Calculated properties

HSE06 run on Mo1 O6 Sm2 (C2/c) (remark: 4f levels left out) finished: calculated band gap = 3.44 eV
r2SCAN run on Ir1 Pd1 Sc1 Zn1 (F4̄3m) finished: reflectance (450 nm) = 44 %, reflectance (550 nm) = 56 %, reflectance (633 nm) = 61 %, reflectance (650 nm) = 62 %
r2SCAN run on RbMgZnBr5 (C2/c) finished: r2SCAN gap without the coupling = 4.16 eV
r2SCAN+rVV10 shifted to the HSE06 gap run on SrSbSe3 (P212121) finished: refractive index at 589 nm (along a) = 4.45, refractive index at 589 nm (along b) = 3.31, refractive index at 589 nm (along c) = 5.44